Computed values

Tl$_8$MgSn$_7$P$_8$S$_{32}$ (space group P1, no. 1)
functional: HSEsol
net magnetic moment μ: 0.00 μB per atom

W$_3$B (space group Cmcm, no. 63), (010) surface
functional: r²SCAN
surface formation energy: 3.09 J m⁻²